Compound, System, Theory, Remark, Result
wurtzite GaN doped with 41.7% Sc on the cation sites, "(0001) film, biaxial strain ε = +1%, one Ga28Sc20N48 quasirandom cell, lowest-lying unconstrained +P to −P path found, 48 f.u.", r2SCAN+rVV10, -, volume per cation site (TS) 25.19 Å3; axial ratio c/a at the transition state 1.525; calculated band gap E_g (at the transition state) 2.58 eV
"tetragonal (P42/nmc) Hf0.5Zr0.5O2 with Ga on 3.12% of the cation sites, Sc on 3.12% of the cation sites and compensating vacancies on 1.56% of the O sites", "stress-free, one quasi-random Hf15Zr15GaScO63 cell", r2SCAN+rVV10, -, V/N_cation 33.19 Å3
"yttrium and molybdenum co-doped ZrO2, antipolar orthorhombic phase (Pbca), at 12.5% and 6.25% of cation sites, respectively", "zero pressure, one Zr26Y4Mo2O64 SQS", r2SCAN+rVV10, -, V/N_cation 34.14 Å3
"Sn-doped, O-deficient polar orthorhombic Pca2_1 HfO2 with Sn on 6.25% of cation sites and uncompensated vacancies on 3.12% of O sites", "stress-free cell, one SQS of composition Hf30Sn2O62, uniform +P to -P reversal, polar ↔ spacer layers", r2SCAN+rVV10, another path to the same state is lower, volume per cation site (TS) 35.05 Å3; calculated band gap E_g (at the transition state) 3.39 eV
"lutetium and tantalum co-doped HfO2, antipolar orthorhombic phase (Pbca), at 6.25% and 6.25% of cation sites, respectively", "zero pressure, one Hf28Lu2Ta2O64 SQS", r2SCAN+rVV10, -, V/N_cation 32.94 Å3
B3-type Al0.75Sc0.25N with La at 2.08% cation-site occupancy, "zero pressure, one Al35Sc12LaN48 SQS", r2SCAN+rVV10, -, V/N_cation 23.00 Å3
rock salt Al0.67Sc0.33N with Ca on 12.5% of the cation sites and compensating vacancies on 4.17% of the N sites, "stress-free, one quasi-random Al26Sc16Ca6N46 cell", r2SCAN+rVV10, -, V/N_cation 20.56 Å3
C-doped tetragonal ZrO2 (P42/nmc) with 6.25% of the cation sites substituted, "zero pressure, one Zr30C2O64 SQS", r2SCAN+rVV10, "the tetragonal cell is distorted, and is tetragonal only on average", V/N_cation 33.78 Å3
wurtzite AlN with Zn on 12.5% of the cation sites and Mo on 4.17% of the cation sites, "stress-free, one quasi-random Al40Zn6Mo2N48 cell, uniform polarization reversal through the layered hexagonal structure", r2SCAN+rVV10, -, volume per cation site (TS) 20.15 Å3; axial ratio c/a at the transition state 1.285
"vacancy-compensated Ba-doped ZrO2 (monoclinic, P21/c) with 3.12% Ba on cation sites and 1.56% vacancies on O sites", "polar-phase (001) in-plane lattice, ε_∥ = 0%, this phase in its lowest-energy epitaxial orientation, single quasirandom Zr31BaO63 supercell", r2SCAN+rVV10, -, V/N_cation 35.02 Å3; mean biaxial stress (tension positive) -0.8 GPa
wurtzite AlN with Zn on 4.17% of the cation sites and Ta on 2.08% of the cation sites, "stress-free, one quasi-random Al45Zn2TaN48 cell, uniform polarization reversal through the layered hexagonal structure", r2SCAN+rVV10, -, volume per cation site (TS) 19.85 Å3; axial ratio c/a at the transition state 1.300; calculated band gap E_g (at the transition state) 2.46 eV
polar orthorhombic (Pca21) ZrO2 with Ti on 6.25% of the cation sites, "biaxially strained (0%) (111) film, single Zr30Ti2O64 SQS, coherent polarization reversal through the tetragonal structure", r2SCAN+rVV10, -, volume per cation site (TS) 33.79 Å3; calculated band gap E_g (at the transition state) 3.57 eV
Pca2_1 HfO2:Y with 6.25% Y on the cation sublattice and 1.56% compensating plus 1.56% uncompensated V_O on the O sublattice, "zero pressure, one Hf30Y2O62 SQS", r2SCAN+rVV10, -, V/N_cation 33.38 Å3; average polar anion displacement relative to the fluorite structure 0.275 Å
wurtzite GaN doped with 8.33% B on the cation sites, "(0001) film, biaxial strain ε = -1%, one Ga44B4N48 quasirandom cell, lowest-lying unconstrained +P to −P path found, 48 f.u.", r2SCAN+rVV10, -, volume per cation site (TS) 21.73 Å3; axial ratio c/a at the transition state 1.695; calculated band gap E_g (at the transition state) 2.32 eV
antipolar Pbca phase of ZrO2 with 6.25% Ge substitution on the cation sublattice, "polar-phase (111) in-plane lattice, ε_∥ = -1%, this phase in its lowest-energy epitaxial orientation, single quasirandom Zr30Ge2O64 supercell", r2SCAN+rVV10, -, V/N_cation 33.18 Å3; mean biaxial stress (tension positive) -1.0 GPa
"layered hexagonal ZnO doped with 4.17 cat% Sr, held flat", "zero pressure, one Zn46Sr2O48 SQS", r2SCAN+rVV10, -, V/N_cation 23.02 Å3; axial ratio c/a 1.306
non-polar orthorhombic (Pbcn) Hf0.5Zr0.5O2 with Sb on 12.5% of the cation sites and compensating vacancies on 3.12% of the O sites, "stress-free, one quasi-random Hf14Zr14Sb4O62 cell", r2SCAN+rVV10, -, V/N_cation 36.81 Å3
"(Gd,Ga):ZrO2, tetragonal P42/nmc, 3.12% Gd plus 3.12% Ga cation-site substitution with compensating vacancies on 1.56% of O sites", "zero pressure, one Zr30GdGaO63 SQS", r2SCAN+rVV10, -, V/N_cation 33.62 Å3
monoclinic (P21/c) HfO2 with Be on 3.12% of the cation sites and compensating vacancies on 1.56% of the O sites, "clamped to the polar phase's (111) plane at +2% biaxial strain, in its own lowest orientation, one quasi-random Hf31BeO63 cell", r2SCAN+rVV10, -, V/N_cation 33.13 Å3; mean biaxial stress (tension positive) -1.5 GPa
halite-type GaN with scandium replacing 50% of the host cations, "zero pressure, one Ga24Sc24N48 SQS", r2SCAN+rVV10, -, V/N_cation 20.76 Å3
Hf0.75Zr0.25O2 in the orthorhombic Pbcn structure, "zero pressure, one Hf24Zr8O64 SQS", r2SCAN+rVV10, -, V/N_cation 36.58 Å3
polar orthorhombic (Pca21) ZrO2 with Nd on 6.25% of the cation sites and compensating vacancies on 1.56% of the O sites, "(001) film at +2% biaxial strain, one quasi-random Zr30Nd2O63 cell", r2SCAN+rVV10, -, V/N_cation 35.44 Å3; average polar anion displacement relative to the fluorite structure 0.247 Å; mean biaxial stress (tension positive) 7.4 GPa
"polar orthorhombic (Pca21) Hf0.5Zr0.5O2 with Al on 6.25% of the cation sites, Ce on 3.12% of the cation sites and compensating vacancies on 1.56% of the O sites", "stress-free, one quasi-random Zr15Hf14Al2CeO63 cell, uniform polarization reversal with oxygen crossing the cation planes, through Pbcm", r2SCAN+rVV10, -, volume per cation site (TS) 32.38 Å3; calculated band gap E_g (at the transition state) 1.91 eV
non-polar orthorhombic (Pbcn) HfO2 with Lu on 12.5% of the cation sites and Ta on 12.5% of the cation sites, "stress-free, one quasi-random Hf24Lu4Ta4O64 cell", r2SCAN+rVV10, -, V/N_cation 36.57 Å3